Formula & System & Method & Remark & Result \\
\hline
amorphous Ga-Zn mixed oxide with a molar Ga-to-Zn ratio of 2:1 & Ga atom (bonded to 4 O; 3.24 Å from the defect) at an O vacancy holding one H (charge +1; as H on metal; the missing O was bonded to 2 Ga and 1 Zn; nearest metals Zn at 1.9 Å, Ga at 2.0 Å, Ga at 2.5 Å, Ga at 3.1 Å and Ga at 3.2 Å) & HSE06 on r2SCAN geometries & such values missed their lab check; a learned potential made the glass & C_Q (e²qQ/h) of ⁷¹Ga 15.3 MHz \\
amorphous Ga-Zn oxide (Ga:Zn = 5:1) & Ga atom (bonded to 5 O; 3.83 Å from the defect) at interstitial H (charge -1; as a hydroxyl; nearest metals Zn at 2.5 Å, Ga at 2.5 Å, Zn at 2.6 Å, Ga at 2.8 Å and Ga at 3.0 Å) & LAK on r2SCAN geometries & such values missed their lab check; a learned potential made the glass; metals trap two of the electrons & C_Q (e²qQ/h) of ⁷¹Ga 27.1 MHz \\
amorphous multicomponent oxide with In, Ga and Zn cations in a mole ratio of 2:3:1 & Ga atom (bonded to 5 O at 1.86 to 2.03 Å), pristine structure from quench run 3 & LAK on r2SCAN geometries & such values missed their lab check; a learned potential made the glass & C_Q (e²qQ/h) of ⁷¹Ga -11.6 MHz \\
Ga₂O₃ in the amorphous phase & Ga atom (bonded to 5 O at 1.90 to 2.02 Å), pristine structure from quench run 7 & LAK on r2SCAN geometries & such values missed their lab check; a learned potential made the glass & C_Q (e²qQ/h) of ⁷¹Ga 13.5 MHz \\
amorphous multicomponent oxide with In, Ga and Zn cations in a mole ratio of 1:4:1 & Ga atom (bonded to 4 O; 3.64 Å from the defect) at interstitial H (charge +1; as a hydroxyl; nearest metals Ga at 2.4 Å, Zn at 2.5 Å, In at 2.6 Å, In at 2.8 Å and Zn at 3.4 Å) & LAK on r2SCAN geometries & such values missed their lab check; a learned potential made the glass & C_Q (e²qQ/h) of ⁷¹Ga 17.1 MHz \\
amorphous In-Ga mixed oxide with a molar In-to-Ga ratio of 1:5 & Ga atom (bonded to 4 O; 3.94 Å from the defect) at interstitial H (charge +1; as a hydroxyl; nearest metals Ga at 2.3 Å, In at 2.6 Å, Ga at 2.7 Å, In at 2.9 Å and In at 2.9 Å) & r2SCAN meta-GGA & such values missed their lab check; a learned potential made the glass; the sign means little, as η is near 1 & C_Q (e²qQ/h) of ⁷¹Ga -16.3 MHz; EFG tensor asymmetry 0.92 \\
amorphous Ga-Zn mixed oxide with a molar Ga-to-Zn ratio of 1:1 & Ga atom (bonded to 4 O; 3.55 Å from the defect) at an O vacancy with one H 3.9 Å away (charge -1; as H on metal; the missing O was bonded to 3 Ga; the metals nearest to the vacant site are Ga at 1.3 Å, Ga at 1.5 Å, Zn at 1.8 Å, Zn at 3.2 Å and Zn at 3.3 Å) & LAK on r2SCAN geometries & such values missed their lab check; a learned potential made the glass; metals trap two of the electrons & C_Q (e²qQ/h) of ⁷¹Ga 16.2 MHz \\
amorphous In-Ga mixed oxide with a molar In-to-Ga ratio of 1:2 & Ga atom (bonded to 4 O and 1 H; to 5 O without the defect; 1.75 Å from the defect) at an O vacancy holding one H (charge -1; as H on metal; the missing O was bonded to 1 In and 3 Ga; nearest metals Ga at 1.7 Å, Ga at 1.9 Å, Ga at 2.2 Å, In at 2.5 Å and Ga at 3.4 Å) & r2SCAN meta-GGA & such values missed their lab check; a learned potential made the glass; it may ionize in a larger cell; metals trap two of the electrons, and in HSE06 such forms are almost never as stable as charge +1 & C_Q (e²qQ/h) of ⁷¹Ga -8.9 MHz; EFG tensor asymmetry 0.66 \\
amorphous multicomponent oxide with In, Ga and Zn cations in a mole ratio of 1:1:4 & Ga atom (bonded to 4 O; 3.32 Å from the defect) at an O vacancy with one H 2.1 Å away (charge -1; as H on metal; the missing O was bonded to 1 Ga and 2 Zn; the metals nearest to the vacant site are Ga at 1.5 Å, Zn at 1.6 Å, Zn at 1.9 Å, Ga at 3.3 Å and Zn at 3.4 Å) & LAK on r2SCAN geometries & such values missed their lab check; a learned potential made the glass; it may ionize in a larger cell; metals trap two of the electrons, and in HSE06 such forms are almost never as stable as charge +1 & C_Q (e²qQ/h) of ⁷¹Ga -9.5 MHz \\
amorphous Ga-Zn mixed oxide with a molar Ga-to-Zn ratio of 1:2 & Ga atom (bonded to 5 O at 1.87 to 2.15 Å), pristine structure from quench run 5 & LAK on r2SCAN geometries & such values missed their lab check; a learned potential made the glass & C_Q (e²qQ/h) of ⁷¹Ga 15.9 MHz \\